A neutral Ga vacancy (next to 4 As) in Ga4PAs3 in Amm2 (32-atom cell, from the pure elements) was studied in PBEsol, where its formation energy equals 3.02 eV.
A neutral germanium-on-antimony antisite defect in rhombohedral GeSb2Te4 (GST124) in R-3m, no. 166 (28-atom simulation cell, with respect to the elemental phases) was studied in PET-OMat-S (machine-learned potential), where its formation energy equals 0.04 eV.
Within PBEsol, the neutral silicon vacancy (site 2 of 3) in rhombohedral Ge5Si3 in R3m, no. 160 (in the silicon-rich limit, using a cell of 32 atoms) is found to have a formation energy of 2.24 eV.
Within r2SCAN, the neutral gallium vacancy (site 2 of 3) in trigonal GaAlP2 in P3m1, no. 156 (36-atom simulation cell, with respect to the elemental phases) (remark: doubtful: it includes the strain energy of another functional's geometry) is found to have a formation energy of 4.77 eV.
Within r2SCAN, the neutral tin vacancy in cubic SnSi3C4 in P-43m, no. 215 (64-atom simulation cell, with respect to the elemental phases) is found to have a formation energy of 5.13 eV.
Within PBEsol, the neutral titanium vacancy (site 1 of 2) in monoclinic HfTi2WSi8 in Pm, no. 6 (24-atom simulation cell, with respect to the elemental phases) (remark: doubtful: it includes the strain energy of another functional's geometry) is found to have a formation energy of 2.07 eV.
Neutral interstitial nitrogen in monoclinic FeNiB2 in C2/m, no. 12 (24-atom simulation cell, with respect to the elemental phases) was studied in r2SCAN (remark: doubtful: it includes the strain energy of another functional's geometry), where its formation energy equals 4.36 eV.
Within PBEsol, neutral interstitial hydrogen in sylvanite AuAgTe4 (24-atom simulation cell, with respect to the elemental phases) is found to have a formation energy of 0.57 eV.